DFT results

When Ta2IrAl3 in P63/mmc (at 4 GPa) is calculated with r2SCAN-L, the V/N is 15.0 Å3/atom.

We ran r²SCAN on orthorhombic CaCu$_{3}$PdZn$_{2}$ in Fmm2 ((001) in-plane biaxial strain of -1.6%) and found that its V/N is 14.9 Å3/atom.

We ran r²SCAN on hexagonal Gd$_{3}$O in P6$_{3}$22 (remark: without LO-TO splitting) and found that its ω$_{max}$(Γ) is 293 cm⁻¹.

When Zn3Be2S4Se in I-4m2 is calculated with SevenNet-l3i5+D3(BJ) (machine-learned potential) (remark: without LO-TO splitting), the ω$_{max}$(Γ) is 606 cm⁻¹.

When tetragonal NpSi$_{3}$ in P4/mmm is calculated with WC, the density of states within about 0.4 eV of the Fermi energy is 1.124 states/eV per atom and the maximum local spin moment is 2.331 μB.

When orthorhombic CdCsLaSe$_{3}$ in Cmcm is calculated with GGA-PBEsol, the harmonic mean of the directional hole effective masses is 0.611 m₀, the G$_{Hill}$ is 10.58 GPa, the Hill Young's modulus E$_{H}$ is 27.24 GPa, the ν$_{VRH}$ is 0.287 and the longitudinal wave speed c$_{L}$ in a polycrystal is 2.605 km/s.

We ran OFR2 on Al3PAsSb in P3m1 (on the lattice of Ga3PAsSb) and found that its calculated band gap E$_{g}$ is 0.52 eV.

We ran LDA on GeBr4 in I-42m (at 3 GPa) (remark: doubtful) and found that its harmonic mean of the directional hole effective masses is 1.325 m₀.